First-principles data

Q: What does r²SCAN give for Fe2Si [P-3m1] (remark: doubtful: the cells may be in different spin or electronic states, so their differences needn't come from the stated change)?
A: The DOS within ~0.4 eV of EF is 0.427 states/eV per atom and the spin polarisation of the electronic states near the Fermi level is 32.52 %.